Crystal & Space group & System & Method & Result \\
\hline
KCaMnCl5 & C2/c & - & r2SCAN+U+rVV10 & nearest-neighbour Mn–Cl distance 2.36 angstrom; nearest-neighbour Ca–Cl distance 2.63 angstrom; nearest-neighbour K–Cl distance 3.05 angstrom \\
Sr2SnS4 & Ama2 & electrons & r2SCAN + spin-orbit coupling & thermoelectric power (TEP) at 300 K with doping of 1e+18 per cubic centimetre -411 μV/K; thermoelectric power (TEP) at 300 K with doping of 1e+19 per cubic centimetre -221 μV/K; thermoelectric power (TEP) at 300 K with doping of 1e+20 per cubic centimetre -75 μV/K; thermoelectric power (TEP) at 300 K with doping of 1e+21 per cubic centimetre -42 μV/K \\
BaBiO(AsO$_4$) & P-1 & - & r²SCAN & u$_{rms}$(As) along a at 298 K 0.101 angstrom; rms displacement of As along the b axis at 298 K 0.089 angstrom; rms displacement of As along c at 298 K 0.098 angstrom; u$_{rms}$(O) along a at 298 K 0.120 angstrom; rms displacement of O along the b axis at 298 K 0.119 angstrom; rms displacement of O along c at 298 K 0.126 angstrom \\
NaNbN$_2$ & R-3m & holes in the valence band & r2SCAN + spin-orbit coupling & thermoelectric power (TEP) at 600 K with doping of 1e+18 per cubic centimetre 648 μV/K; thermoelectric power (TEP) at 600 K with doping of 1e+19 per cubic centimetre 451 μV/K; thermoelectric power (TEP) at 600 K with doping of 1e+20 per cubic centimetre 263 μV/K; thermoelectric power (TEP) at 600 K with doping of 1e+21 per cubic centimetre 128 μV/K \\
NaO$_3$ & Imm2 & - & r2SCAN and HSE06 & maximum thickness-shear electromechanical coupling coefficient k² 21.0 %; max. e31,f (clamped film) 0.50 C m⁻²; maximum thin-film energy harvesting figure of merit 6.6 GPa \\
Ag$_2$CdGeS$_4$ & I-42m & - & r²SCAN & E$_{form}$ -0.4 eV/atom \\
Zn$_5$Te$_4$S & Imm2 & - & r2SCAN+rVV10 and r2SCAN & main Raman peak position 197 cm-1; area percentage of the strongest Raman peak 33; Raman scattering efficiency of the most intense mode 310 ×10⁻⁹ per cm per sr; total Raman efficiency S$_{tot}$ 940 ×10⁻⁹ per cm per sr; orientationally averaged clamped-ion permittivity 7.48 \\
AgBiOSe & P4/nmm & - & HSE & high-frequency dielectric constant ε$_∞$ 10.3; refractive index (RI) 3.21; birefringence 0.160; optical reflectivity at photon energies below E$_g$ 0.275; high-frequency polarizability α$_∞$ 13.8 Å³ per formula unit \\
Al$_7$BN$_8$ & Cm & n-type conduction & r2SCAN + spin-orbit coupling & peak relaxation-time-normalized power factor at 300 K 2.9 ×10¹⁰ W/(m K² s); peak relaxation-time-normalized power factor at 600 K 8.1 ×10¹⁰ W/(m K² s); peak relaxation-time-normalized power factor at 900 K 16 ×10¹⁰ W/(m K² s) \\
Rb$_2$NiCl$_6$ & Fm-3m & - & r2SCAN+U+rVV10 & per-axis rms displacement of Rb atoms from equilibrium at 298 K 0.147 angstrom; per-axis rms displacement of Ni atoms from equilibrium at 298 K 0.114 angstrom; per-axis rms displacement of Cl atoms from equilibrium at 298 K 0.144 angstrom \\
Ga$_2$Te$_3$ & I4$_1$md & - & HSE06 + spin-orbit coupling & intrinsic a-axis thermopower at 900 K 11 μV/K; Seebeck coefficient S$_c$ of the undoped material at 900 K -379 μV/K \\
CoPtF$_6$ & R-3 & at T = 300 K & r2SCAN+U & lattice thermal conductivity along the a axis within a single 100 nm grain 5.8 W/mK; lattice thermal conductivity along the b axis within a single 100 nm grain 5.8 W/mK; κ$_L$ ∥ c (within one 100 nm grain) 7.8 W/mK \\